First-principles data

## Na₂Nb₂SSe₃ in P3m1, #156
HSE06 hybrid DFT results
theoretical smallest direct gap: 1.247 eV
hole mass (harmonic mean over directions): 0.644 m_e

## CaIn₉Sc₂ in P4/mmm, #123, neutral calcium antisite on the scandium site, periodic cell with 24 atoms
r2SCAN+D3(BJ)-ATM results
density of states within about 0.4 eV of the Fermi level: 0.426 states/eV per atom